- MgCd7S6Se2 (P3m1, trigonal): DFT-LDA (remark: doubtful: it includes the strain energy of another functional's geometry) E_f -0.71 eV atom⁻¹
- Ni4InGaAl2 (Pmmm, orthorhombic): PET-OMat-S (machine-learned potential) E_f -0.41 eV atom⁻¹
- LiHgB2C2 (P-3m1, trigonal): rVV10 E_f -0.03 eV atom⁻¹
- YFe2CoH6 (Amm2, orthorhombic): DFT-LDA E_f -0.23 eV atom⁻¹
- InAg3O2 (Cmme, orthorhombic): DFT (PBEsol) E_f -0.16 eV atom⁻¹
- CaInNH2 (P-6m2, hexagonal): TPSS (remark: doubtful: it includes the strain energy of another functional's geometry) E_f 0.10 eV atom⁻¹
- BiVSe4 (P-6m2, hexagonal): PBE+D3(BJ) E_f -0.24 eV atom⁻¹
- SnGeSiN4 (Cm, monoclinic): PBE+D3(BJ) (remark: doubtful: it includes the strain energy of another functional's geometry) E_f -0.16 eV atom⁻¹
- La2MnGa3 (P6_3/mmc, hexagonal): DFT (PBE) E_f -0.45 eV atom⁻¹
- WReS2Te2 (P-6m2, hexagonal): rev-vdW-DF2 E_f -0.26 eV atom⁻¹
- Pt6GeSi2 (P-62m, hexagonal): r2SCAN meta-GGA (remark: doubtful: it includes the strain energy of another functional's geometry) E_f -0.53 eV atom⁻¹
- PbSi5N8 (Pm): PET-MAD-S 1.6 (machine-learned potential) E_f -0.77 eV atom⁻¹
- Tb5Co2Al (I4/mcm, tetragonal): DFT (PBE) E_f -0.02 eV atom⁻¹
- alpha-trisilicon tetranitride: DFT (PBE) (remark: doubtful: it includes the strain energy of another functional's geometry) E_f -1.10 eV atom⁻¹ [experiment: formation enthalpy = -828.9 kJ/mol (α)]
- ZnSnO2 (P4mm, tetragonal): DFT-LDA E_f -1.35 eV atom⁻¹
- ordered Hf0.5Zr0.5O2 (I4_1/a, tetragonal): SCAN (remark: doubtful: it includes the strain energy of another functional's geometry) E_f -3.85 eV atom⁻¹
- FeNiCdPb (P4mm): SevenNet-l3i5 (machine-learned potential) E_f 0.35 eV atom⁻¹
- Mn2AuPdNi4 (Pmmm, orthorhombic): DFT (PBEsol) E_f -0.07 eV atom⁻¹
- TiMo (Cmmm, orthorhombic): r2SCAN meta-GGA E_f -0.07 eV atom⁻¹
- ordered Zr0.2Ti0.8N (Immm, orthorhombic): SCAN (remark: doubtful: it includes the strain energy of another functional's geometry) E_f -1.94 eV atom⁻¹
- KBi4O6I (P6/mmm): MACE-MPA-0 (machine-learned potential) E_f -1.27 eV atom⁻¹
- In5GaAs5Sb (P3m1): DFT (PBEsol) E_f -0.15 eV atom⁻¹
- TaNbO5 (P21/m): vdW-DF-cx E_f -2.90 eV atom⁻¹
- Lu3InN4 (C2/m, monoclinic), C2/m ordered phase, 46% dissimilar pairs: DFT (PBEsol) (remark: doubtful) E_f -1.38 eV atom⁻¹
- Al4P2AsSb (P-42m, tetragonal): PET-OMAD-S (machine-learned potential) E_f -0.38 eV atom⁻¹
- Tm3Fe13C2 (P6/mmm): DFT (PBE) E_f -0.11 eV atom⁻¹
- BaSr2TiMoO8 (R3m): DFT (PBE) (remark: doubtful: it includes the strain energy of another functional's geometry) E_f -2.75 eV atom⁻¹
- RhCoCuNi (Cm): AM05 (remark: doubtful: it includes the strain energy of another functional's geometry) E_f 0.15 eV atom⁻¹
- full-Heusler VCo2Si: DFT (PBE) E_f -0.43 eV atom⁻¹
- HfTi2Nb2N5 (R-3m): DFT (PBEsol) E_f -1.65 eV atom⁻¹
- PdNiGe2 (Pmn2_1, orthorhombic): MACE-MPA-0 (machine-learned potential) E_f -0.34 eV atom⁻¹
- TaSbF (P3m1, trigonal): rev-vdW-DF2 E_f -0.82 eV atom⁻¹